DFT results

| compound | symmetry | system | method | remark | result |
|---|---|---|---|---|---|
| MoCo5 | R-3c, rhombohedral | neutral Co antisite on the Mo site, 36-atom cell | PBEsol | - | near-Fermi-level density of states (DOS, window half-width ≈ 0.4 eV) 1.272 states/eV per atom; spin polarization near the Fermi level -28.56 %; total magnetization of the cell 33.63 μB; highest spin magnetic moment among all atomic sites 1.463 μB |
| (10-10) Sc4PtCu2Ga surface | R-3m, rhombohedral | 5.3 Å film | HSE06 | doubtful: it includes the strain energy of another functional's geometry | surface energy 1.56 J m⁻² |
| ScHfN2 | P63/mmc, hexagonal | substitutional O on the N site, 1 in 16 | r²SCAN | - | near-Fermi-level density of states (DOS, window half-width ≈ 0.4 eV) 0.282 states/eV per atom |
| H2P2ZrO6 | P-3 | sheet, 2 layers | r²SCAN | - | electron affinity (EA) 1.83 eV |